DFT results

Formula; Space group; System; Method; Remark; Result
monoclinic HfO2; P21/c; tungsten interstitial, charge +3, spin 1/2, about C1 symmetry, nucleus: Hf with 7 O at 2.07 to 2.21 Å, 2.85 Å from the atom with the most spin; r²SCAN on HSE06 geometries; "hardly checked against measurements for such a metal; the isotropic part lacks core polarization"; "isotropic hyperfine coupling constant of ¹⁷⁷Hf -2.97 MHz; ¹⁷⁷Hf anisotropic hyperfine parameter b (A∥ = a + 2b) 4.19 MHz"
CaSi; Cmcm; off-stoichiometric, +0.2 at.% Si; r²SCAN + transition-state theory with r²SCAN vibrations; "this method missed its lab check on diffusion in compounds; a lower path may exist; uses lower magnetic states in which it wasn't relaxed"; "-d ln D/d(1/kBT) at 300 °C, D being the net-transport (not tracer) diffusivity of Ca along b 0.99 eV; log₁₀ of the b-axis Ca diffusivity for net mass transport (not the tracer diffusivity) in cm²/s at 100 °C -18.5; log₁₀ of the b-axis Ca diffusivity for net mass transport (not the tracer diffusivity) in cm²/s at 300 °C -13.8; log₁₀ of the b-axis Ca diffusivity for net mass transport (not the tracer diffusivity) in cm²/s at 400 °C -12.5; D0,b(Ca), net-transport diffusion coefficient, not tracer 7e-06 cm²/s; Va of D_Ca parallel to the b-axis (net-transport diffusivity, not tracer) 1.06 atomic volumes"
amorphous SiO2 with 4.1 F per nm²; -; "etch step (*O)SiF3 + CF2(g) → SiF3-CF2-*O (CF2 inserting into the Si-O back bond; once the site has reacted with 1 HF), at a site with one Si that starts bonded to F at 1.56, F at 1.57, F at 1.57 and O at 1.61 Å, whose 1.61 Å bond breaks, 1.45 nm² cell"; r²SCAN+rVV10; "one patch of a glass that a learned potential made; one site of one small amorphous model; the surface is metastable, as it has a lower form"; "Si-C distance at the transition state (a bond that the reaction forms) 1.99 Å; O-C distance at the transition state (a bond that the reaction forms) 1.98 Å; scissile Si–O bond length in the transition structure 1.74 Å"
WSi2; I4/mmm; C11b crystal, stretched in the [001] direction, cell otherwise free to relax; GGA-PBEsol; "not checked against measurements; in r2SCAN an instability sets in before the peak"; critical engineering strain εc at peak tensile stress 17.5 %
a-InGaZnO (In:Ga:Zn = 4:2:3); -; "O atom (neighbours Zn at 1.96 Å (which has 4 O), Ga at 2.02 Å (3 O), Zn at 2.06 Å (4 O), In at 2.09 Å (6 O); 3.17 Å from the defect) at an O vacancy holding one H (charge -1; as H on metal; the missing O was bonded to 1 In, 1 Ga and 1 Zn; nearest metals Ga at 1.4 Å, In at 1.8 Å, Zn at 2.2 Å, In at 3.2 Å and Zn at 3.3 Å)"; r²SCAN ΔSCF; "not checked against measurements; a learned potential made the glass; it may ionize in a larger cell; metals trap two of the electrons, and in HSE06 such forms are almost never as stable as charge +1; without the cell's charged background, about 0.2 eV higher per unit of positive charge"; XPS chemical shift ΔEb of the O 1s level relative to its mean in the defect-free film -0.14 eV
CaRu2Ge2; I4/mmm; r²SCAN geometry; GGA-PBEsol; -; "Sharvin conductance per unit area through the (001) plane 0.195 ×10¹⁵ S/m²; Sharvin conductance per unit area through the (100) plane 0.380 ×10¹⁵ S/m²; Sharvin conductance per unit area through the (110) plane 0.372 ×10¹⁵ S/m²; Sharvin conductance per unit area through the (101) plane 0.371 ×10¹⁵ S/m²; Sharvin conductance per unit area through the (111) plane 0.369 ×10¹⁵ S/m²"
N_O in amorphous In-Ga-Zn-O (In:Ga:Zn = 1:4:1); -; charge +1, as N bonded to an O, with O bonded to Ga at 1.86 Å, Zn at 2.37 Å, and N bonded to Ga at 1.98 Å, Ga at 2.02 Å, Ga at 2.04 Å; r2SCAN meta-GGA; a learned potential made the glass; "r(O–N) 1.475 Å; highest harmonic LVM wavenumber of the defect in a rigid host 891 cm^-1; Bader charge of that O -0.88 e; Bader charge of that N -0.91 e"
gas-phase dissociation Zn(allyl)Cl → ZnCl + allyl; -; -; CCSD(T)//ωB97X-D3(BJ); not checked against measurements; dissociation energy at 0 K 2.66 eV
dangling bond on Si back-bonded to one Ge, one O and one Si near the interface between SiO2 and Si0.5Ge0.5(001) strained to the Si lattice; -; 0.7 angstroms inside the Si0.5Ge0.5 from interface 2; r2SCAN meta-GGA; "one site in one model; one charge is only metastable; the same calculation in HSE06 failed its lab check on Si and SiC"; "trap energy ET − EV for the +1/0 transition, with respect to the Si0.5Ge0.5 valence band -0.12 eV; trap energy ET − EV for the 0/-1 transition, with respect to the Si0.5Ge0.5 valence band 0.64 eV"
gas-phase formation of GeH3OCH3 and H2 from GeH4 and CH3OH by protonolysis; -; -; transition-state theory with Eckart tunneling on ωB97M-V//ωB97X-D3(BJ); this method missed its lab check on rates; "log10 of the fraction of collisions leading to reaction at 100 °C (high-pressure limit) -27.5; log10 of the fraction of collisions leading to reaction at 200 °C (high-pressure limit) -22.5; log10 of the fraction of collisions leading to reaction at 300 °C (high-pressure limit) -19.2; log10 of the fraction of collisions leading to reaction at 400 °C (high-pressure limit) -16.8"
bilayer of WSSe (S-W-Se from the bottom) on WSSe (Se-W-S from the bottom) midway between AbA BcB and AbA CaC stacking; -; stacking listed bottom to top, anions in uppercase, under an out-of-plane electric field D/ε0, positive pointing up, fixed atomic positions; r²SCAN+rVV10; not checked against measurements; "relative energy with respect to AbA BcB stacking at a field of -2 V/nm 15.87 meV per unit cell; relative energy with respect to AbA BcB stacking at a field of -1 V/nm 15.56 meV per unit cell; relative energy with respect to AbA BcB stacking at a field of -0.4 V/nm 15.37 meV per unit cell; relative energy with respect to AbA BcB stacking at a field of 0 V/nm 15.25 meV per unit cell; relative energy with respect to AbA BcB stacking at a field of 0.4 V/nm 15.12 meV per unit cell; relative energy with respect to AbA BcB stacking at a field of 1 V/nm 14.92 meV per unit cell"
displacement of one H2O from [Zn(H2O)6]²⁺(aq) by HO2⁻(aq) to form [Zn(HO2)(H2O)5]⁺(aq); -; ligand, in any protonation state: peroxide; ωB97M-V/C-PCM//B3LYP-D4 with no outer waters; the same calculation in ωB97M-V/SMD missed its lab check; decadic logarithm of the complexation constant at 25 °C 16.1
the first transition state in the aqueous cleavage of the Si-O bond of Si(OH)2-O in the ring Si(OH)2O(Si(OH)2O)2 (a cluster model of strained SiO2) by F⁻; -; "3 further explicit waters, etchant at 1 mol/L, associative path; at this point: Si-F forms"; B3LYP-D4/C-PCM; -; "Si–O(leaving group) distance 1.655 Å; magnitude of the unstable-mode frequency 170 cm^-1; r(Si–F, forming) 2.127 Å; forming bond–leaving group bond angle 84 deg"
Si–N bond-breaking reaction between HF2⁻ and a cluster mimicking silicon nitride (Si(NH2)3-NHSiH3) under aqueous conditions; -; 3 additional explicit H₂O, etchant at 1 mol L⁻¹, associative reaction path; ωB97M-V/SMD//B3LYP-D4; this method missed its lab check; "ΔG(separated reactants → reactant complex) at 25 °C 19.2 kJ/mol; ΔG‡(TS1) vs. separated reactants (Si–F formation, 25 °C) 27.4 kJ/mol; G(first intermediate, adduct) − G(separated reactants) at 25 °C -24.4 kJ/mol; relative Gibbs energy of the adduct INT2 (25 °C, separated reactants as zero) 32.7 kJ/mol; free energy of the H-transfer transition state TS3 relative to the isolated reactants at 25 °C 40.5 kJ/mol; Int3 adduct free energy vs. free reactants (25 °C) 8.6 kJ/mol"
Ga dangling bond (backed by three N) with added Cl near the interface of Al2SiO5 on GaN(0001); -; 0.8 Å into the GaN from its (0001) gallium-face interface with Al2SiO5 (interface 1); r2SCAN meta-GGA; "one site in one model; the site was built around H, so may be tight; a lower structure may be missing; the passivant also bonds to other atoms; not checked against measurements"; "ΔE(passivation) with Cl2 molecules as the source or sink of atoms, for εF at midgap in GaN (negative values exothermic) -0.20 eV; passivation reaction energy (negative if exothermic) from HCl, releasing 1/2 H2 (Fermi level at mid-gap of GaN) 0.77 eV"
[Ru(C4H4O5)(H2O)4]⁺ dissolved in water; -; "octahedral, doublet, ligand bound by 1 alcohol O and 1 carboxyl O, protonated at carboxyl O; ligand, in any protonation state: L-malate"; ωB97M-V/SMD//B3LYP-D4 with 12 explicit outer waters; -; total intrinsic atomic orbital (IAO) charge on the outer waters 0.44 e
tetragonal P4mm BaTiO3(001) ferroelectric capacitor with Pt(001) electrodes under short-circuit boundary conditions; -; 17 cation planes thick, ending in TiO2, at -3% biaxial strain, fcc Pt strained to fit the film, abrupt single-domain model, planes counted from the interface that the polarization points away from; r²SCAN+rVV10; not checked against measurements; "cation–anion polar displacement along the film normal in cation plane 7 0.22 Å; cation–anion polar displacement along the film normal in cation plane 8 0.22 Å; cation–anion polar displacement along the film normal in cation plane 9 0.22 Å; cation–anion polar displacement along the film normal in cation plane 10 0.22 Å; cation–anion polar displacement along the film normal in cation plane 11 0.22 Å; cation–anion polar displacement along the film normal in cation plane 12 0.22 Å"
hydroxylated hexagonal La2O3(0001), with 10.0 OH per nm²; -; "surface O atom (bonded to H and 3 La; 0.2 Å below the adsorbate-free surface's top heavy atom) beside the adsorbed product of the step O-H* + MoO2Cl2 → O-MoO2Cl* + HCl, coverage 0.83 per nm²"; HSE06 ΔSCF on r²SCAN+rVV10 geometries; "its lab check passed, but had no case like this; one of several forms of this termination; the surface is metastable, as it has a lower form; the product may have lower forms; a little less sure, as it converged slowly"; O 1s XPS peak position on a binding-energy scale zeroed at the adsorbate-free surface's vacuum level and calibrated with one measured line 534.28 eV
the gas-phase ligand exchange SiH3N(CH3)2 + Al(C2H5)3 → SiH3CH2CH3 + Al(N(CH3)2)(C2H5)2; -; -; transition-state theory with Eckart tunneling on r²SCAN-D4//ωB97X-D3(BJ); "not checked against measurements; overstated, as the saddle lies below the reactants"; "log10 rate constant (cm3 molecule-1 s-1, 100 °C, high-P limit) -17.3; log10 rate constant (cm3 molecule-1 s-1, 200 °C, high-P limit) -17.2; log10 rate constant (cm3 molecule-1 s-1, 300 °C, high-P limit) -17.1; log10 rate constant (cm3 molecule-1 s-1, 400 °C, high-P limit) -16.9"
adsorbed AlH2I on Mo(110); -; -; RPBE//rev-vdW-DF2; "the same calculation in rev-vdW-DF2 missed its lab check; a bond is so stretched that an adsorbate may be little more than its pieces"; "binding energy to the surface (negative if bound) -2.83 eV; ΔEf (vs. Al(s), HI(g), H2(g)) -2.94 eV"
surface reaction SiF4_ads → SiF3_ads + F_ads on CoSi(100), Co/Si termination; -; -; optB88-vdW//rev-vdW-DF2; "the same calculation in rev-vdW-DF2 missed its lab check; DFT didn't follow the whole path"; "activation energy from the adsorbed reactant 0.86 eV; transition-state level on the energy profile, with the gas-phase reactant as zero 0.56 eV"
the aqueous conversion of [Ti(NO2)(OH)3(H2O)] (distorted octahedral, singlet, ligand bound by 2 O) to [TiO(NO2)(OH)(H2O)3] (octahedral, singlet, ligand bound by 1 O); -; "balanced by liquid water; ligand, in any protonation state: nitrite"; ωB97M-V/SMD//B3LYP-D4 with no outer waters; not checked against measurements; ΔG⦵ at 25 °C 25.0 kJ/mol
antimony substituting for a threefold-coordinated silicon atom bonded to three nitrogen atoms close to the interface of SiO2 on Si3N4; -; distance from interface 1 into the amorphous Si3N4: 6.8 Å; HSE06 hybrid DFT; "one site in one model; this method missed its lab check"; 121Sb isotropic hyperfine interaction at the main spin-bearing atom, charge state +1 6306.5 MHz
gaseous VO(OiPr)2; -; name: diisopropoxooxovanadium; ωB97M-V//ωB97X-D3(BJ); -; "ΔE for cation relaxation from the neutral equilibrium structure -0.40 eV; change in anion energy upon geometry optimization from the neutral structure -0.40 eV"
H2O2-mediated oxidation of the SiGe model compound Ge(SiH3)2F–H at the Ge–H bond in water; -; 1 M etchant plus 3 more explicit water molecules, one-step oxidation channel, not the lowest channel identified; r²SCAN-D4/SMD//B3LYP-D4; "this method missed its lab check; ωB97M-V's barriers for Ge and SiGe are far above those from measured etch rates"; Δ‡G at 25 °C (greatest increase from the reactants or any preceding local minimum) 85.4 kJ/mol
δ-TiN; -; -; r²SCAN (VASP); not checked against measurements; ρ₀λ product (constant mean free path approximation) 6.01 ×10⁻¹⁶ Ω m²
hydroxylated wurtzite ZnO(0001), with 5.6 bridging OH per nm², after replacing 1.8 OH per nm² by F; -; reaction OH(surface) + 1/2 F2(g) → F(surface) + 1/2 O2(g) + 1/2 H2(g), 1.08 nm² cell; RPBE//r²SCAN+rVV10; "not checked against measurements; the polar slab has an unscreened field"; integral reaction energy at this coverage, averaged from zero coverage -0.89 eV
an isolated pair of neutral Si and Sc atoms; -; lowest electronic state found, relative to the separate atoms; scalar-relativistic ωB97M-V; not checked against measurements; "interaction energy at a separation of 0.45 Å 910.1 eV; interaction energy at a separation of 0.5 Å 676.4 eV; interaction energy at a separation of 0.6 Å 404.0 eV; interaction energy at a separation of 0.7 Å 263.2 eV; interaction energy at a separation of 0.8 Å 178.9 eV; interaction energy at a separation of 0.9 Å 118.3 eV"
Ge(GeH3)(OH)2–H species in the aqueous phase; -; dash indicates the target bond, before onset of attack; B3LYP-D4/C-PCM; -; Ge–H(leaving group) distance 1.534 Å
clean NiSi(010) (Pnma setting, b the shortest axis); -; "surface Si atom (bonded to 4 Ni and Si, and to Se of the adsorbate; 0.1 Å above the adsorbate-free surface's top heavy atom) beside reacted H2Se (split into Se (on Ni and Si) and 2 × H (on Si)), adsorption density 0.89 nm⁻²"; r²SCAN on r²SCAN+rVV10 geometries; "the thin slab distorts; the surface is metastable, as it has a lower form; other products may be lower"; "atoms-in-molecules (AIM) charge on Si in the ground state 0.66 e; Bader charge on core-ionised Si, counting the hole's positive charge -0.27 e"
4H-SiC; P63mc; calcium incorporated on the silicon sublattice, orientation-averaged, quasicubic silicon position in the 4H lattice, net charge +1, 3 unpaired e⁻, free-carrier scattering not included; r²SCAN + T-matrix and Boltzmann transport; "this method missed its lab check on dopants that give free carriers; the defect's scattering is probably a little low; leaves out scattering by the defect's spin or reorientation"; "κ_lat(300 K) at a defect concentration of 1×10¹⁷ cm⁻³ 424 W m-1 K-1; lattice thermal conductivity at 300 K for a defect concentration of 1 × 10¹⁸ cm⁻³ 395 W m-1 K-1; lattice thermal conductivity at 300 K for a defect concentration of 1 × 10¹⁹ cm⁻³ 305 W m-1 K-1; kph (300 K, defect conc. 1e20 cm⁻³) 156 W m-1 K-1"
short-circuited Mo(110)/Pca2_1-Hf0.5Zr0.5O2(001)/Mo(110) heterostructure; -; t = 8 cation layers, ordered alloy, bcc Mo strained to film, monodomain, abrupt interfaces, P = 0 for cubic fluorite, +1/2 H per outermost cation at top interface, P up (toward top); RPBE on r²SCAN+rVV10 geometries; the same calculation in HSE06 missed its lab check; "electron injection barrier at the electrode from which the polarization points away 1.51 eV; Φn (P pointing toward the interface) 1.62 eV; φBp at the interface where P points from the electrode into the film 2.64 eV; hole injection barrier at the electrode to which the polarization points 2.53 eV"